{"formula": "Nb3B4", "sg": "Immm", "case": "(010) top surface, current in that plane and perpendicular to [100], single crystal with fully diffuse surfaces", "xc": "r²SCAN + a Boltzmann size-effect model", "remark": "not checked against measurements; its bulk resistivity comes from a calculation that missed its lab check", "ρ_film (5 nm, 295 K) [μΩ-cm]": 23.6, "ρ_film (10 nm, 295 K) [μΩ-cm]": 17.6, "ρ_film (20 nm, 295 K) [μΩ-cm]": 14.3}
{"formula": "MoB", "sg": "I41/amd", "case": "averaged over orientations, single crystal with fully diffuse surfaces", "xc": "r²SCAN + spin-orbit coupling + a Boltzmann size-effect model", "remark": "not checked against measurements; its bulk resistivity comes from a calculation that missed its lab check", "ρ_film (5 nm, 295 K) [μΩ-cm]": 24.4, "ρ_film (10 nm, 295 K) [μΩ-cm]": 19.1, "ρ_film (20 nm, 295 K) [μΩ-cm]": 16.4, "ρ_film (50 nm, 295 K) [μΩ-cm]": 14.8}